[optB88-vdW] C14 ScFe2: spin moment of Sc = 0.34 μB, spin moment of Fe = 1.59 μB
[r²SCAN+D4] ScNi2 (Fd-3m): spin moment of Sc = 0.00 μB, spin moment of Ni = 0.00 μB